Q: What does DFT (PBEsol) give for orthorhombic Sr$_{2}$LiCuP$_{2}$ in Pmm2?
A: The mean atomic volume is 20.9 Å³/atom.

Task: estimate the r2SCAN meta-GGA result for orthorhombic BaAuAl in Pnma.
Answer: mass density 6.805 g/cm^3, mean nearest-neighbour (NN) spacing 2.830 angstrom, a-axis lattice constant 7.809 angstrom, unit-cell parameter b 4.401 angstrom, lattice parameter c 10.26 angstrom and average distance from the Ba site to its 16 nearest neighbors 3.867 angstrom

Q: What does DFT (PBEsol) give for orthorhombic Cu$_{2}$CdSiTe$_{4}$ in Ama2?
A: The E$_{f}$ is -0.11 eV atom⁻¹.

Task: estimate the HSE06 hybrid DFT result for monoclinic K$_{4}$NiPdS$_{4}$ in C2/m (-3.6% (001) biaxial strain).
Answer: theoretical smallest valence-to-conduction band gap at the same k-point 2.865 eV, energy relative to the unstrained structure 13.11 meV atom⁻¹ and mean in-plane normal stress in the tension-positive convention -2.516 GPa

Task: estimate the HSE12 result for Sc2AlNbO7 in C2/m (C2/m order with 100% unlike pairs).
Answer: theoretical bandgap energy 5.83 eV

Q: What does PBEsol+DMFT give for rhombohedral TaNbS$_{4}$ in R3m?
A: The highest long-lived on-site d-electron moment in the paramagnetic (PM) phase is 0.124 Bohr magnetons, the largest instantaneous d-shell magnetic moment is 1.660 Bohr magnetons and the quasiparticle mass enhancement factor m*/m$_{b}$ is 1.044.

Task: estimate the GLLB-SC result for rhombohedral IrTe$_{6}$Br$_{3}$ in R-3c.
Answer: m$_{e}$* 0.39 m_0

Task: estimate the PET-MAD-S 1.6 (machine-learned potential) result for tetragonal Ba$_{6}$InAu in I4/mmm.
Answer: bulk modulus B 12 GPa